Within LAK on r2SCAN geometries, an O atom (bonded to 1 In and 2 Ga; 3.34 Å from the defect) at interstitial H (charge -1; as a hydroxyl; nearest metals Ga at 2.3 Å, Ga at 2.3 Å, Zn at 2.4 Å, Zn at 2.5 Å and In at 3.2 Å) in a-InGaZnO4 (cooling rate 270 K/ps) (remark: such values missed their lab check; a learned potential made the glass; metals trap two of the electrons, and in HSE06 such forms are almost never as stable as charge +1; includes a lasting rearrangement of the glass) is found to have a C_Q (e²qQ/h) of ¹⁷O of 4.93 MHz.
Within transition-state theory on optB88-vdW//r2SCAN+rVV10, bis(ethylcyclopentadienyl)ruthenium adsorbed on a full inhibitor layer of 3-hexyne (bound by hexyne → C6H9* + ½ H2; 3.3 per nm²), less one molecule per cell, on bare Mo(110) (1.54 nm² cell, gas at 10 Pa) (remark: not checked against measurements; with estimated vibrations) is found to have a log10 of the equilibrium fractional coverage by the intact molecule at 250 °C, ignoring reactions of -6.8.
Within LDA, a 5-layer stack of GaSe in AbbA CaaC AbbA CaaC AbbA stacking (sites lettered from the bottom, anions in capitals) (remark: not checked against measurements) is found to have an E_VBM − E_vac (top side) of -5.276 eV and an EC − E_vac,top of -4.168 eV.
interstitial Cl in a stack of orthorhombic Hf0.5Zr0.5O2 between TiN(111) electrodes with 5.6 more O per nm² (1.5 Å from the electrode's outer plane at interface 1, 6.3×10¹³ per cm²) was studied in LAK (remark: one site in one model; the defect moves or rebonds away from this site; not checked against measurements), where its E^f at EF of the metal electrode, vs. Cl2 molecules equals 0.56 eV.